Calculated properties

Compound; Symmetry; Theory; Result
Sn2Se3; Cc, No. 9; r2SCAN+rVV10; "electron m* at 4° relative to the c axis 0.28 m₀; effective electron mass at 4° to the a* axis 1.5 m₀; me*[010] 2.6 m₀"
NdP5O14; P2_1/c, No. 14; r2SCAN; "electron m* at 14° relative to the c axis 0.55 m₀; effective electron mass at 14° to the a* axis 0.59 m₀; me*[010] 0.61 m₀"
C10H9F3N2O; P2_1, No. 4; r2SCAN+rVV10; "conduction-band effective mass at 3° from the a axis 2.8 m₀; me*[010] 13 m₀; effective electron mass at 3° to the ab-plane normal 23 m₀"
Tl3Nd2DyTe6; C2/m, No. 12; r2SCAN+rVV10; "electron effective mass along the a axis 0.40 m₀; me*[010] 0.45 m₀; effective electron mass along c* 3.8 m₀"
C15H17NO2; P-1, No. 2; r2SCAN+rVV10; "electron effective mass at 15° from the normal to the ac plane 9.4 m₀; me* (22° from [1−10]) 11 m₀; electron m* at 17° relative to the c axis 29 m₀"
NaSCN·2H2O; P-1, No. 2; r2SCAN+rVV10; "me* (10° from [101]) 1.1 m₀; conduction-band effective mass at 25° from the a axis 2.8 m₀; electron effective mass at 14° from the normal to the ac plane 4.3 m₀"
CeIBr3; C2/m; r2SCAN+rVV10; me*[010] 25 m₀
GaGeAsS; P3m1; r2SCAN+rVV10; "me* (∥ ab) 0.28 m₀; electron effective mass me* along the c direction 0.34 m₀"